Calculated properties

Within PBEsol, CuAgLa2 [Pmn21] is found to have a Debye characteristic temperature from elastic data of 158.8 K.
Al-site Zn (next to 3 As and 1 P) in Al3Ga5P6As2 [Cm] (1 in 6) was studied in TM (remark: doubtful: it includes the strain energy of another functional's geometry), where its ΔE_sub equals 1.23 eV.
Within r2SCAN, Fe-site Zn in Ni4PtCo2Fe [Pmmm] (1 in 4) (remark: doubtful: it includes the strain energy of another functional's geometry) is found to have a ΔE_sub of 0.35 eV.
Within HSE06, Sc3GeS2 [P-3m1] (remark: doubtful: it includes the strain energy of another functional's geometry) is found to have a ΔE_f of -1.67 eV atom⁻¹.
Within HSE06+D3, MgGa2Te4 [R-3m] is found to have an average volume per atom of 30.9 Å^3/atom.
InZnHf4C2 [P-6m2] was studied in HSE06, where its average DOS within approximately ±0.2 eV of the Fermi level equals 0.352 states/eV per atom.
Sr-site K in WCa2SrN4 [Pmn21] (1 in 4) was studied in LDA (remark: doubtful: it includes the strain energy of another functional's geometry), where its ΔE_sub equals 3.46 eV.
Within HSE06, a (010)-oriented film of Cu2Mg2Ca (about 9 Å thick (on the ordered crystal's own axes), with Cd for the outermost Mg) (remark: doubtful) is found to have an average DOS within approximately ±0.2 eV of the Fermi level of 0.410 states/eV per atom.
Within PBEsol, the (10-10) face of PdRhAs [P-62m] (16.7 Å film) is found to have a surface energy per unit area of 1.61 J/m2.
Sr2BiSbV2O10 [P1] was studied in PET-OMat-S+D3(BJ) (machine-learned potential), where its Hill shear modulus equals 27.02 GPa, its E_VRH equals 65.94 GPa, its frequency of the highest optical mode at Γ in the computed cell equals 864.1 cm⁻¹, its mixing energy relative to SrBiVO5 and SrSbVO5 in the P-1 structure equals -2.787 meV/atom, its Poisson's ratio from the Hill-averaged bulk and shear moduli equals 0.220 and its longitudinal acoustic velocity (polycrystalline average) equals 3.839 km/s.
W4CrNb5 [Cm] was studied in PBEsol, where its average volume per atom equals 16.1 Å^3/atom.
A neutral P-on-Cu antisite in Cu4La3P4O2 [I4/mmm] (26-atom cell) was studied in r2SCAN, where its average outward breathing displacement of the defect's nearest neighbours equals -0.021 Å and its max. displacement of host atoms equals 0.261 Å.
The (111) face of In2Ni6C [Fm-3m] (17.3 Å film) was studied in r2SCAN, where its ⟨d_NN⟩ equals 2.059 Å, its extent of the slab's atomic coordinates along the surface normal equals 15.88 Å and its minimum interatomic distance equals 1.851 Å.
Within MACE-MPA-0 (machine-learned potential), Al5Ni4Rh [P4/mmm] (remark: without LO-TO splitting) is found to have a highest optical phonon frequency at Γ of 353 cm⁻¹.
Within r2SCAN, Sr3Ca5 [R-3m] is found to have a cell length a of 4.073 Å, a c-axis lattice parameter of 79.92 Å, a volumetric mass density of 2.010 g/cm³, a ⟨d_NN⟩ of 3.998 Å and a minimum interatomic distance of 3.952 Å.
Pd4WV [P4/mmm] was studied in PBEsol, where its average DOS within approximately ±0.4 eV of the Fermi level equals 0.849 states/eV per atom.